Calculated properties

Ti3CuGa3 (C2/m) by r2SCAN → volume per atom 15.3 Å³ per atom
RbCdInI5Br (P1) by HSE06 → volume per atom 44.9 Å³ per atom
Ba3FeSn2O9 (P-3m1) by PBEsol → volume per atom 13.4 Å³ per atom
ordered GaAs$_{0.8}$Sb$_{0.2}$ (No. 119) by r2SCAN → volume per atom 23.9 Å³ per atom
ordered In$_2$Si$_{0.25}$Ge$_{0.75}$O (No. 5) by PBEsol → volume per atom 21.4 Å³ per atom
ordered Mg$_{0.5}$Cd$_{0.5}$Te (No. 123) by SCAN → volume per atom 27.1 Å³ per atom
Sr3Li2AuSn3 (R32) by HSE06 → volume per atom 27.7 Å³ per atom
AuAgCuIn3 (C2/m) by PBEsol → volume per atom 19.4 Å³ per atom
Ta$_3$Nb$_4$Mn (No. 123) by PBEsol → volume per atom 16.7 Å³ per atom
ordered Ba$_{0.5}$Sr$_{0.5}$Se$_{0.5}$Te$_{0.5}$ (No. 160) by PBEsol → volume per atom 35.6 Å³ per atom
Ta$_6$RhPt$_5$ (No. 71) by r2SCAN → volume per atom 16.0 Å³ per atom
Mg6S5Te (C222) by PET-OMAD-S (machine-learned potential) → volume per atom 24.1 Å³ per atom